Relaxed structures from a DFT study of interstitial O near the interface of amorphous HfO2 on amorphous InGaZn4O7

They can include metastable forms and reference structures, such as a clean host or a free molecule. Learned potentials proposed many of the starting structures, and made any amorphous part.

A periodic cell (Ga11Hf40In11O158Zn44, charge +1, net moment 1 μB), relaxed in r2SCAN:
264
Lattice="11 0 0 0 11 0 0 0 26.5684" pbc="T T T"
O 4.39 8.622 0.275
O 5.178 7.417 0.49
O 10.877 7.107 0.561
O 2.815 6.53 0.716
In 1.436 2.506 0.844
O 9.71 9.509 0.869
O 6.773 9.095 1.017
Zn 0.184 10.754 1.045
Zn 7.23 7.162 1.113
O 6.246 5.431 1.31
Zn 5.926 1.808 1.426
O 1.232 4.46 1.483
O 1.881 9.939 1.542
O 5.187 10.997 1.515
In 8.053 10.578 1.64
Zn 2.721 8.273 1.663
O 10.86 1.547 2.034
Zn 4.476 6.061 1.985
Zn 3.336 0.073 2.137
Zn 10.086 7.933 2.18
O 7.814 1.502 2.329
O 2.637 1.865 2.466
O 5.423 3.219 2.611
O 8.946 4.145 2.716
Zn 6.976 4.314 2.724
O 8.342 7.262 2.741
Zn 5.514 9.219 2.674
Ga 9.338 2.385 2.804
O 4.235 7.82 2.96
Zn 1.453 5.199 3.203
O 3.457 5.428 3.582
O 0.093 6.55 3.624
O 7.07 10.035 3.631
Zn 1.006 1.851 3.713
In 3.728 3.242 3.733
O 10.229 9.204 3.91
O 4.045 10.562 3.984
In 9.02 5.768 4.125
Zn 5.81 0.331 4.412
O 1.715 3.552 4.425
O 9.988 1.893 4.537
O 2.179 8.377 4.546
O 7.087 4.904 4.632
Zn 8.216 8.841 4.63
Ga 3.599 7.022 4.667
Zn 10.179 10.965 4.746
Ga 0.391 7.989 4.752
O 5.013 2.096 5.045
O 1.305 0.32 5.083
Ga 2.764 10.042 5.146
Zn 6.37 3.388 5.498
O 8.279 7.236 5.671
O 5.052 7.394 5.743
Zn 1.051 4.725 5.901
O 10.054 5.004 5.854
Zn 9.574 3.11 6.111
Zn 6.53 6.164 6.117
O 8.895 10.38 6.104
O 2.417 6.125 6.22
O 6.02 10.876 6.392
Ga 1.195 1.392 6.631
O 0.104 7.952 6.561
O 7.784 2.44 6.722
Zn 4.685 1.331 6.789
Zn 5.366 9.011 6.756
Ga 7.708 0.526 6.944
O 0.484 3.044 6.914
O 5.346 4.517 6.883
O 3.306 9.518 6.868
In 9.472 6.605 7.333
O 2.857 1.158 7.394
Zn 10.256 9.589 7.397
Zn 3.717 5.33 7.493
Zn 2 7.705 7.538
O 0.062 0.374 7.674
O 7.623 5.56 7.959
O 6.358 8.373 8.349
In 6.582 3.685 8.43
O 5.239 2.044 8.513
Ga 2.674 10.494 8.457
Zn 0.651 3.913 8.718
O 10.693 5.594 8.725
O 9.415 8.412 8.745
O 7.717 0.301 8.752
O 3.476 6.94 8.832
O 1.419 9.156 8.782
O 2.614 4.183 8.875
Zn 3.318 2.392 9.213
Ga 0.234 0.958 9.428
Zn 4.644 8.381 9.456
Zn 5.747 0.572 9.638
In 6.747 6.49 9.612
O 4.195 10.275 9.585
O 2.039 0.808 9.818
O 10.678 2.631 9.807
In 7.724 9.373 9.797
O 5.345 4.927 10.018
In 10.964 8.972 10.325
Zn 8.271 1.386 10.426
O 7.37 3.153 10.407
In 3.284 5.545 10.447
O 10.109 10.904 10.374
Ga 10.296 5.942 10.463
O 8.443 6.147 10.872
O 6.057 8.024 10.859
O 4.081 2.119 11.034
O 0.571 7.129 11.045
O 6.911 0.006 11.094
Zn 5.573 3.387 11.361
In 3.323 0.008 11.524
O 8.952 8.887 11.495
Zn 8.423 4.297 11.639
O 10.423 4.577 11.719
Zn 10.773 2.651 11.768
O 1.581 9.81 11.905
O 2.292 4.612 12.072
O 3.714 6.916 12.08
Zn 2.072 7.975 12.174
Zn 9.418 10.654 12.24
O 9.084 1.623 12.284
Zn 2.745 2.686 12.393
Zn 8.304 7.41 12.546
Ga 5.167 7.968 12.578
O 4.706 9.759 12.577
Zn 6.373 10.796 12.94
O 1.018 1.838 12.964
Zn 0.569 5.456 13.07
O 5.14 4.03 13.162
O 6.551 7.035 13.408
O 3.704 0.958 13.451
O 8.18 4.12 13.559
Zn 3.481 5.132 13.617
Zn 1.042 10.885 13.686
O 6.537 1.63 13.776
O 1.387 7.128 13.766
Ga 8.267 2.288 13.857
O 9.549 6.676 13.875
O 10.209 9.988 13.868
Zn 6.48 5.098 13.974
Zn 10.743 8.137 14.318
O 7.16 9.594 14.27
O 2.95 3.224 14.389
O 10.932 4.279 14.63
Zn 4.073 10.276 14.593
Hf 4.802 2.248 14.674
O 4.514 8.211 14.702
O 2.18 9.736 14.87
Hf 1.137 2.704 14.983
O 9.309 1.533 15.172
Hf 9.279 5.267 15.336
O 3.102 5.766 15.441
Hf 2.573 7.723 15.408
Hf 8.736 10.34 15.357
Hf 6.506 7.848 15.514
O 0.973 0.868 15.599
O 7.262 5.899 15.607
O 4.759 0.693 16.008
O 5.103 3.772 16.038
O 0.636 7.956 16.145
O 8.46 8.354 16.104
O 8.199 3.766 16.23
O 7.529 0.469 16.538
O 10.232 10.012 16.618
O 1.839 3.315 16.809
Hf 1.298 10.274 16.853
O 5.376 6.559 17.01
O 5.864 9.103 16.992
Hf 3.391 4.638 17.123
O 9.812 6.028 17.123
Hf 8.734 2.069 17.213
O 2.894 8.763 17.181
Hf 6.601 4.712 17.373
Hf 10.076 8.037 17.445
Hf 5.839 0.068 17.654
O 1.939 0.685 18.077
O 10.252 3.514 18.062
Hf 4.471 7.922 18.172
O 10.144 1.03 18.303
O 7.241 2.844 18.325
O 2.975 6.218 18.339
Hf 0.909 2.294 18.507
O 4.889 4.255 18.506
O 0.315 9.375 18.631
O 7.683 5.799 18.753
O 8.742 8.63 18.927
O 7.485 0.257 19.007
O 4.724 9.868 18.958
O 5.09 1.47 19.209
O 2.312 3.776 19.226
Hf 9.566 5.096 19.186
O 0.284 6.82 19.34
Hf 9.35 10.585 19.556
O 5.63 7.43 19.824
Hf 4.189 3.203 20.087
Hf 1.839 5.641 20.092
Hf 7.203 1.964 20.302
Hf 7.654 7.657 20.308
O 8.646 3.605 20.376
Hf 1.052 8.733 20.353
O 0.627 1.968 20.515
O 2.385 10.275 20.538
Hf 4.344 10.938 20.553
O 10.94 4.646 20.744
O 2.728 7.537 20.66
O 8.972 1.087 20.858
O 8.966 6.367 20.969
O 10.871 10.306 21.045
O 5.888 3.354 21.131
O 3.323 1.633 21.179
O 3.569 4.971 21.195
O 8.351 9.479 21.294
O 6.159 0.479 21.431
Hf 10.01 2.71 21.56
Hf 4.679 7.344 21.644
Hf 1.579 0.675 21.818
O 4.674 9.417 21.916
O 10.956 7.95 22.065
O 6.683 7.997 22.195
O 1.39 5.895 22.349
O 5.834 5.839 22.459
Hf 10.219 5.862 22.482
O 7.857 2.51 22.687
Hf 6.561 10.029 22.729
Hf 9.877 9.813 22.824
O 10.852 1.112 22.947
O 1.76 3.234 22.978
Hf 6.529 4.046 22.991
O 1.654 9.689 22.987
Hf 2.976 4.67 23.148
O 10.312 3.899 23.202
O 3.57 7.114 23.345
Hf 1.55 7.687 23.439
O 8.295 5.446 23.512
O 4.624 3.43 23.625
O 8.283 10.815 23.583
O 2.385 0.953 23.778
O 8.854 8.19 23.761
Hf 7.089 7.038 24.064
O 5.755 0.55 24.249
Hf 0.568 2.43 24.474
O 10.996 6.703 24.516
Hf 7.806 1.489 24.625
O 6.008 8.836 24.587
O 10.817 9.605 24.728
Hf 4.049 1.861 24.847
Zn 9.161 4.093 24.9
O 7.21 3.511 24.994
O 2.502 5.574 24.951
O 5.56 5.88 25.016
Hf 1.863 10.389 24.977
O 9.584 2.05 25.113
O 2.279 8.387 25.234
Hf 3.897 7.027 25.471
O 2.412 2.841 25.604
Hf 9.82 8.083 25.637
O 0.003 4.056 25.741
O 3.701 10.95 25.768
O 8.084 7.087 25.933
Hf 5.639 10.257 26.044
O 0.846 0.824 26.055
Zn 5.939 4.347 26.249
O 7.319 0.424 26.336
O 5.114 2.557 26.38
Hf 1.042 5.644 26.424

A periodic cell (Ga11Hf40In11O158Zn44, charge +1, net moment 1 μB), relaxed in r2SCAN:
264
Lattice="11 0 0 0 11 0 0 0 26.5684" pbc="T T T"
O 4.341 8.605 0.16
O 10.867 7.094 0.551
O 2.833 6.478 0.745
In 1.471 2.482 0.853
O 6.745 8.914 0.929
O 9.72 9.484 0.882
Zn 7.339 7.058 1.086
Zn 0.144 10.783 1.064
O 6.158 5.507 1.314
Zn 5.919 1.685 1.515
O 1.232 4.423 1.51
Zn 2.835 8.37 1.541
O 1.85 9.972 1.487
O 5.153 10.912 1.527
In 7.985 10.444 1.606
O 10.849 1.551 2.034
Zn 4.406 6.005 1.975
Zn 3.318 0.041 2.178
Zn 10.134 7.912 2.193
O 7.799 1.389 2.315
O 2.627 1.84 2.486
O 5.362 3.234 2.487
Zn 5.533 9.089 2.525
O 8.871 4.092 2.689
Zn 6.901 4.341 2.731
Ga 9.29 2.333 2.786
O 8.398 7.22 2.77
O 4.225 7.769 2.9
Zn 1.466 5.151 3.238
O 3.454 5.386 3.614
O 0.108 6.494 3.646
O 7.038 9.921 3.586
Zn 0.979 1.83 3.722
In 3.74 3.196 3.738
O 10.242 9.157 3.913
O 3.986 10.568 4.022
In 9.033 5.697 4.123
Zn 5.789 0.203 4.395
O 9.954 1.862 4.524
O 1.725 3.502 4.458
Zn 8.211 8.7 4.508
O 7.071 4.871 4.627
Ga 3.597 7.004 4.645
O 2.182 8.341 4.559
Zn 10.149 10.925 4.734
Ga 0.396 7.941 4.765
O 5.055 2.057 5.005
O 1.262 0.282 5.091
Ga 2.729 10.014 5.174
Zn 6.386 3.35 5.511
O 8.273 7.18 5.675
O 5.048 7.37 5.72
Zn 1.051 4.683 5.921
O 10.05 4.955 5.86
Zn 9.57 3.061 6.114
Zn 6.523 6.136 6.11
O 8.885 10.361 6.101
O 2.398 6.094 6.241
O 6.007 10.84 6.385
Ga 1.183 1.353 6.635
O 0.096 7.927 6.574
O 7.777 2.41 6.735
Zn 5.359 8.976 6.748
Zn 4.679 1.31 6.753
Ga 7.694 0.492 6.937
O 0.467 3 6.932
O 5.345 4.492 6.881
O 3.29 9.474 6.885
In 9.467 6.57 7.332
O 2.857 1.123 7.378
Zn 10.215 9.562 7.379
Zn 3.712 5.302 7.488
Zn 1.995 7.676 7.547
O 0.076 0.32 7.694
O 7.623 5.526 7.969
O 6.35 8.344 8.346
In 6.576 3.658 8.432
O 5.23 2.018 8.493
Ga 2.668 10.466 8.462
O 7.705 0.273 8.748
Zn 0.646 3.89 8.725
O 10.692 5.574 8.733
O 3.485 6.909 8.838
O 9.404 8.389 8.752
O 1.442 9.111 8.822
O 2.61 4.157 8.879
Zn 3.32 2.367 9.202
Ga 0.234 0.937 9.434
Zn 4.636 8.363 9.449
Zn 5.749 0.547 9.618
In 6.74 6.469 9.607
O 4.197 10.258 9.588
O 2.042 0.792 9.815
O 10.676 2.609 9.819
In 7.713 9.351 9.799
O 5.345 4.904 10.025
In 10.95 8.952 10.317
Zn 8.272 1.364 10.424
O 7.368 3.129 10.411
In 3.287 5.521 10.448
O 10.104 10.889 10.381
Ga 10.287 5.926 10.467
O 8.434 6.131 10.877
O 6.055 8.009 10.855
O 4.073 2.111 11.034
O 0.551 7.118 11.07
O 6.906 10.995 11.093
Zn 5.573 3.366 11.367
In 3.325 0.002 11.521
O 8.943 8.876 11.502
Zn 8.418 4.28 11.637
O 10.418 4.564 11.728
Zn 10.775 2.64 11.777
O 1.583 9.812 11.92
O 2.289 4.606 12.079
O 3.712 6.904 12.088
Zn 2.071 7.973 12.169
Zn 9.414 10.642 12.24
O 9.084 1.615 12.289
Zn 2.747 2.681 12.402
Zn 8.296 7.394 12.544
Ga 5.167 7.963 12.567
O 4.702 9.752 12.582
Zn 6.371 10.794 12.937
O 1.019 1.844 12.988
Zn 0.569 5.463 13.066
O 5.141 4.025 13.166
O 6.541 7.035 13.416
O 3.713 0.963 13.453
O 8.18 4.121 13.565
Zn 3.486 5.143 13.611
Zn 1.044 10.892 13.691
O 6.538 1.627 13.778
O 1.389 7.136 13.772
Ga 8.268 2.288 13.854
O 9.547 6.678 13.876
O 10.209 9.994 13.874
Zn 6.479 5.097 13.979
Zn 10.743 8.142 14.306
O 7.147 9.597 14.279
O 2.958 3.23 14.407
O 10.94 4.292 14.644
Zn 4.073 10.281 14.592
Hf 4.807 2.251 14.677
O 4.51 8.224 14.721
O 2.179 9.755 14.886
Hf 1.146 2.72 15.001
O 9.308 1.54 15.176
Hf 9.281 5.275 15.338
O 3.107 5.779 15.437
Hf 2.573 7.737 15.412
Hf 8.731 10.344 15.355
Hf 6.495 7.855 15.52
O 0.972 0.888 15.624
O 7.258 5.908 15.616
O 4.756 0.698 16.016
O 5.12 3.785 16.038
O 0.632 7.975 16.142
O 8.462 8.36 16.096
O 8.205 3.777 16.237
O 7.521 0.477 16.531
O 10.225 10.032 16.625
O 1.853 3.333 16.837
Hf 1.294 10.288 16.864
O 5.359 6.556 17.024
O 5.867 9.098 17.012
Hf 3.404 4.659 17.118
O 9.815 6.038 17.128
Hf 8.737 2.07 17.205
O 2.887 8.769 17.197
Hf 6.597 4.717 17.371
Hf 10.073 8.05 17.433
Hf 5.835 0.063 17.653
O 1.934 0.692 18.103
O 10.26 3.526 18.06
Hf 4.449 7.912 18.2
O 10.145 1.048 18.312
O 7.236 2.855 18.31
O 2.974 6.22 18.345
Hf 0.912 2.309 18.523
O 4.885 4.256 18.513
O 0.307 9.378 18.637
O 7.687 5.831 18.757
O 8.735 8.652 18.903
O 7.486 0.273 18.99
O 4.735 9.867 18.977
O 5.084 1.491 19.219
Hf 9.577 5.101 19.183
O 2.311 3.784 19.283
O 0.3 6.821 19.364
Hf 9.348 10.59 19.553
O 5.599 7.373 19.846
Hf 4.179 3.231 20.111
Hf 1.854 5.653 20.128
Hf 7.642 7.637 20.243
Hf 7.193 1.976 20.267
O 8.639 3.613 20.36
Hf 1.059 8.736 20.356
O 0.613 1.989 20.533
O 2.76 7.568 20.639
O 2.394 10.278 20.563
Hf 4.348 10.958 20.559
O 10.929 4.649 20.75
O 8.952 1.099 20.854
O 8.953 6.378 20.967
O 10.881 10.338 21.033
O 5.923 3.425 21.097
O 3.311 1.649 21.186
O 3.617 5.03 21.244
O 8.348 9.509 21.273
O 6.155 0.52 21.42
Hf 9.979 2.712 21.567
Hf 4.674 7.368 21.691
Hf 1.565 0.681 21.81
O 4.704 9.422 21.908
O 10.953 7.972 22.042
O 6.706 7.958 22.109
O 1.408 5.926 22.306
Hf 10.236 5.875 22.455
O 7.883 2.55 22.723
Hf 6.627 10.026 22.671
O 5.758 5.878 22.787
Hf 9.895 9.873 22.822
O 10.843 1.157 22.955
O 1.796 3.354 23.047
Hf 6.506 4.011 22.973
O 1.602 9.709 23.018
O 10.337 3.907 23.207
Hf 3.064 4.764 23.24
O 3.54 7.196 23.398
O 4.622 3.344 23.54
O 8.307 5.418 23.5
Hf 1.496 7.669 23.467
O 8.297 10.898 23.543
O 8.845 8.274 23.721
O 2.325 1.008 23.77
Hf 7.18 7.114 24.01
O 5.745 0.589 24.195
O 10.876 6.736 24.439
Hf 0.587 2.49 24.467
O 6.155 8.937 24.474
Hf 7.696 1.437 24.682
O 10.735 9.709 24.741
Hf 4.045 1.804 24.793
Zn 9.097 4.067 24.832
O 2.23 5.737 24.862
O 7.144 3.535 25.044
Hf 1.794 10.422 24.99
O 9.513 2.124 25.102
O 4.814 5.318 25.285
O 2.081 8.41 25.295
O 5.694 6.498 25.414
O 2.456 2.899 25.618
Hf 3.733 7.14 25.559
Hf 9.836 8.116 25.637
O 10.947 4.059 25.748
O 3.658 10.948 25.683
O 8.172 7.056 25.88
O 0.799 0.897 26.043
Hf 5.552 10.116 26.06
O 7.312 0.288 26.313
O 5.182 2.35 26.367
Zn 5.876 4.135 26.508
Hf 0.994 5.605 26.466

A periodic cell (Ga11Hf40In11O158Zn44, charge +1, net moment 1 μB), relaxed in r2SCAN:
264
Lattice="11 0 0 0 11 0 0 0 26.5684" pbc="T T T"
O 4.373 8.631 0.165
O 10.934 7.141 0.563
O 2.909 6.512 0.66
In 1.506 2.52 0.816
O 6.748 9.074 0.933
O 9.675 9.54 0.894
O 6.795 4.932 0.961
Zn 0.14 10.799 1.036
Zn 7.567 7.366 1.168
Zn 5.759 1.848 1.408
O 5.133 0.023 1.523
O 1.312 4.483 1.458
O 6.136 6.001 1.519
Zn 2.848 8.404 1.467
O 1.826 9.977 1.55
In 7.962 10.63 1.59
O 10.892 1.579 2.029
Zn 4.231 6.02 2.005
Zn 3.299 0.068 2.183
Zn 10.252 8.014 2.207
O 7.769 1.579 2.34
O 2.661 1.899 2.471
O 5.324 3.414 2.48
Zn 5.516 9.171 2.529
Ga 9.368 2.348 2.811
Zn 7.054 4.052 2.812
O 8.988 4.126 2.763
O 8.507 7.338 2.837
O 4.223 7.817 2.901
Zn 1.417 5.149 3.224
O 7.07 10.001 3.567
Zn 1.028 1.832 3.712
O 3.408 5.432 3.662
O 0.134 6.528 3.67
In 3.734 3.25 3.774
O 10.31 9.201 3.938
O 4.012 10.6 4.017
In 9.056 5.764 4.151
Zn 5.812 0.259 4.38
O 9.996 1.873 4.545
O 1.712 3.53 4.457
Zn 8.246 8.765 4.505
O 7.104 4.858 4.608
O 2.208 8.38 4.606
Ga 3.613 7.064 4.653
Ga 0.43 7.966 4.796
Zn 10.197 10.948 4.768
O 5.064 2.101 4.996
O 1.308 0.325 5.099
Ga 2.766 10.055 5.187
Zn 6.402 3.372 5.561
O 8.263 7.215 5.68
O 5.068 7.401 5.723
Zn 1.058 4.723 5.935
O 10.057 4.99 5.878
Zn 9.591 3.092 6.123
Zn 6.534 6.158 6.107
O 8.898 10.37 6.1
O 2.4 6.122 6.273
O 6.028 10.874 6.37
Ga 1.202 1.392 6.643
O 0.096 7.94 6.594
Zn 4.694 1.323 6.749
O 7.801 2.43 6.736
Zn 5.381 9.008 6.759
Ga 7.713 0.512 6.937
O 0.484 3.036 6.938
O 5.362 4.53 6.88
O 3.334 9.527 6.895
In 9.466 6.599 7.348
O 2.874 1.165 7.388
Zn 10.232 9.584 7.395
Zn 3.721 5.326 7.5
Zn 1.99 7.677 7.579
O 0.08 0.354 7.682
O 7.627 5.55 7.975
O 6.36 8.369 8.355
O 5.249 2.042 8.484
In 6.584 3.687 8.452
Ga 2.684 10.49 8.464
O 7.716 0.292 8.747
Zn 0.658 3.912 8.737
O 10.699 5.593 8.736
O 9.411 8.409 8.757
O 1.444 9.141 8.807
O 2.623 4.176 8.882
O 3.496 6.93 8.852
Zn 3.331 2.384 9.199
Ga 0.239 0.954 9.431
Zn 4.647 8.385 9.465
Zn 5.754 0.577 9.626
In 6.747 6.492 9.619
O 4.207 10.279 9.594
O 2.046 0.805 9.813
O 10.679 2.624 9.814
In 7.722 9.371 9.805
O 5.357 4.917 10.023
In 10.965 8.97 10.325
Zn 8.283 1.377 10.422
O 7.376 3.141 10.415
O 10.11 10.902 10.375
In 3.297 5.534 10.455
Ga 10.295 5.942 10.471
O 8.443 6.145 10.878
O 6.059 8.024 10.868
O 4.088 2.115 11.023
O 6.912 0.009 11.09
O 0.568 7.13 11.055
Zn 5.582 3.371 11.37
In 3.329 0.006 11.521
O 8.953 8.887 11.502
Zn 8.426 4.295 11.639
O 10.425 4.574 11.723
Zn 10.775 2.649 11.773
O 1.586 9.81 11.906
O 2.292 4.605 12.07
O 3.718 6.907 12.091
Zn 2.077 7.973 12.17
Zn 9.422 10.652 12.243
O 9.088 1.62 12.285
Zn 2.75 2.68 12.39
Zn 8.303 7.41 12.55
Ga 5.167 7.966 12.589
O 4.707 9.759 12.582
Zn 6.38 10.792 12.936
O 1.021 1.836 12.967
Zn 0.57 5.458 13.072
O 5.139 4.026 13.161
O 3.701 0.963 13.442
O 6.553 7.029 13.411
O 8.179 4.117 13.558
Zn 3.483 5.135 13.61
Zn 1.046 10.884 13.686
O 6.535 1.628 13.769
O 1.39 7.129 13.764
Ga 8.266 2.285 13.853
O 9.552 6.672 13.873
O 10.215 9.985 13.868
Zn 6.479 5.094 13.973
Zn 10.746 8.134 14.315
O 7.162 9.587 14.266
O 2.951 3.224 14.392
O 10.932 4.277 14.63
Zn 4.076 10.277 14.587
Hf 4.801 2.246 14.669
O 4.519 8.21 14.699
O 2.183 9.74 14.872
Hf 1.139 2.704 14.981
O 9.308 1.527 15.166
Hf 9.277 5.264 15.332
O 3.102 5.769 15.431
Hf 2.578 7.726 15.404
Hf 8.737 10.331 15.354
Hf 6.506 7.842 15.518
O 0.974 0.871 15.605
O 7.259 5.895 15.609
O 4.757 0.686 15.999
O 5.102 3.772 16.028
O 0.641 7.95 16.141
O 8.463 8.345 16.098
O 8.195 3.761 16.22
O 7.525 0.46 16.528
O 10.236 10.003 16.613
O 1.838 3.321 16.811
Hf 1.302 10.276 16.856
O 5.361 6.551 17.007
O 5.866 9.09 16.999
Hf 3.389 4.645 17.109
O 9.814 6.022 17.119
Hf 8.729 2.064 17.199
O 2.896 8.761 17.18
Hf 6.594 4.701 17.365
Hf 10.085 8.03 17.44
Hf 5.834 0.056 17.647
O 1.941 0.685 18.084
O 10.241 3.508 18.055
Hf 4.461 7.907 18.183
O 10.146 1.022 18.276
O 7.228 2.831 18.308
O 2.969 6.215 18.336
Hf 0.9 2.295 18.498
O 4.877 4.248 18.495
O 0.319 9.375 18.629
O 7.673 5.797 18.735
O 8.745 8.63 18.911
O 7.475 0.243 18.992
O 4.719 9.858 18.957
O 5.072 1.467 19.199
O 2.298 3.777 19.24
Hf 9.554 5.095 19.175
O 0.283 6.824 19.336
Hf 9.353 10.581 19.53
O 5.616 7.394 19.837
Hf 4.167 3.2 20.072
Hf 1.833 5.646 20.096
Hf 7.194 1.945 20.282
Hf 7.644 7.664 20.288
O 8.624 3.616 20.357
Hf 1.043 8.73 20.357
O 0.604 1.974 20.499
Hf 4.331 10.938 20.544
O 2.372 10.275 20.553
O 10.921 4.654 20.741
O 2.726 7.541 20.654
O 8.973 1.088 20.811
O 8.946 6.368 20.949
O 10.854 10.306 21.033
O 5.887 3.379 21.084
O 3.313 1.636 21.181
O 3.581 4.991 21.206
O 8.328 9.482 21.277
O 6.144 0.483 21.417
Hf 9.979 2.716 21.552
Hf 4.673 7.333 21.671
Hf 1.544 0.687 21.8
O 4.684 9.406 21.881
O 10.934 7.943 22.057
O 6.689 7.95 22.171
O 1.391 5.901 22.329
Hf 10.203 5.87 22.464
O 7.883 2.492 22.621
O 5.737 5.857 22.7
Hf 6.556 10.004 22.701
Hf 9.86 9.825 22.817
O 10.814 1.13 22.931
O 1.739 3.23 22.94
Hf 6.564 4.032 22.906
O 1.58 9.691 22.998
O 10.295 3.91 23.198
Hf 2.947 4.66 23.152
O 3.563 7.276 23.377
Hf 1.533 7.682 23.445
O 8.271 5.451 23.475
O 4.638 3.465 23.623
O 8.256 10.827 23.553
O 2.325 0.953 23.75
O 8.829 8.209 23.766
Hf 7.091 7.053 24.105
O 5.7 0.55 24.204
Hf 0.515 2.464 24.462
O 10.958 6.71 24.496
O 6.007 8.844 24.529
Hf 7.761 1.469 24.613
Hf 4.003 1.808 24.744
O 10.727 9.692 24.742
O 7.14 3.493 24.883
Zn 9.117 4.114 24.895
O 2.464 5.668 24.879
Hf 1.786 10.408 24.981
O 9.526 2.084 25.108
O 5.56 6.076 25.334
O 2.112 8.401 25.282
O 2.374 2.893 25.524
Hf 3.898 7.189 25.48
Hf 9.848 8.103 25.631
O 10.966 4.103 25.739
O 3.624 10.989 25.729
Zn 5.679 4.241 25.942
O 8.155 7.062 25.935
O 0.808 0.881 26.05
Hf 5.532 10.196 26.058
O 7.241 0.444 26.316
O 4.972 2.523 26.338
Hf 1.057 5.656 26.386
